{"formula": "pristine (10-10) facet of AlN", "case": "reaction C3H8(g) → CH(CH3)2* + H* (dissociative adsorption; CH(CH3)2 goes to the Al atom and H to the N atom) at two top atoms that face each other across a trough (bare Al and bare N), 1.23 nm² cell", "xc": "r²SCAN+rVV10", "remark": "not checked against measurements", "energy of adsorption of the unreacted species (exothermic taken as negative) [eV]": -0.61, "E_rxn of the product vs. separated reactants [eV]": -1.10}
{"formula": "reaction SiH₂I₂* → SiHI₂* + H* on Si-terminated MnP-type RhSi(011) (axes b < a < c) precovered with 10.1 F per nm²", "case": "1.58 nm² cell", "xc": "harmonic transition-state theory on r²SCAN+rVV10//rev-vdW-DF2", "remark": "the same calculation in rev-vdW-DF2 missed its lab check on clean surfaces' barriers; the layer has a lower arrangement that the search missed; the barrier may be too high, as the path starts above the reactants' lowest state; the surface itself rearranges; counts from the reactant's rearranged layer; the top may be too high, as its layer is in a higher form than the reactant's; may include a further rebuilding of the surface", "log₁₀ of the reaction probability per gas-surface collision at 300 °C, without blocking by the layer": -13.3}
{"formula": "reaction Ru(hfac)2(CO)2(g) + BH3(g) → Ru(s) + BH2OC(CF3)(CHC(CF3)(O))(g) + Hhfac(g) + 2 CO(g)", "case": "Hhfac: hexafluoroacetylacetone (enol), hfac: hexafluoroacetylacetonate", "xc": "ωB97M-V with measured sublimation enthalpies", "remark": "this method missed its lab check", "ΔrH(298 K) [eV]": -0.59}
{"formula": "rupture of the Ti–N bond of TiF₃-NHTi(OH)₃ (a molecular model of the oxidised surface of titanium nitride) by the OH⁻ anion in water", "case": "3 further explicit waters, etchant at 1 mol/L, hydrolysis", "xc": "LC-ωPBE-D3(BJ)/SMD//B3LYP-D4", "remark": "this method missed its lab check; no saddle was found, so a constrained structure stands in for it; includes the metal's uptake of water; the metal may hold too few waters; forms with a further bridge, which can be much lower, were left out", "transition-state Gibbs energy with respect to the separated reactants (Ti–N scission, 25 °C) [kJ mol⁻¹]": -112.6}
{"formula": "pristine Mo(110) slab", "case": "band of the Mo-O stretch of O bonded to Mo (one mode per cell) at the reacting site after the step MoOCl4 → MoOCl3* + Cl*, 1.1 nm² cell", "xc": "GGA-PBEsol", "remark": "the product may have lower forms", "average length of the stretching bonds [Å]": 1.694}
{"formula": "anatase TiO₂", "sg": "I4₁/amd, no. 141", "case": "Mn_Ti center, charge +1, spin 2, about Cs symmetry, nucleus: O with 1 Mn at 1.90 Å and 2 Ti at 1.94 to 1.99 Å, 1.9 Å from the atom with the most spin", "xc": "DD-PBE0 on HSE06 geometries", "remark": "a lower, rearranged state exists; a state with opposed spins is lower; the ground state is unsure", "¹⁷O hyperfine coupling (Axx + Ayy + Azz)/3 [MHz]": -0.11, "¹⁷O dipolar hyperfine coupling T (A∥ = a_iso + 2T) [MHz]": -2.62, "¹⁷O CQ [MHz]": 2.88, "net spin within the atom's Voronoi cell [electrons]": 0.027}
{"formula": "hydroxylated m-ZrO₂(-111) with 4.5 bridging OH/nm²", "case": "band of the bend of OH bonded to Hf and two Zr (the lower in wavenumber of 2 such; one mode per cell) at the reacting site after the step O-H* + O-HfCl3* → (O)2HfCl2* + HCl (earlier: HfCl4 binds at O-H and loses Cl as HCl), 1.3 nm² cell", "xc": "GGA-PBEsol", "remark": "such values missed their lab check in r2SCAN+rVV10; the product may have lower forms", "harmonic frequency [cm-1]": 578}
{"formula": "amorphous SiO₂ surface with 1.4 free OH/nm²", "case": "etch step (*O)2SiF2 + HCl(g) → (*O)SiClF2 + *OH (HCl breaking the Si-O back bond; once the site has reacted with 1 HF), at the Si that starts bonded to F at 1.58, F at 1.58, O at 1.59 and O at 1.61 Å, whose 1.59 Å bond breaks, 1.45 nm² cell", "xc": "r²SCAN+rVV10", "remark": "one patch of a glass that a learned potential made; one site of one small amorphous model; the surface is metastable, as it has a lower form; charges from the smooth valence density", "net Bader charge on the atoms originating from the gas, with the products adsorbed [e]": -0.06}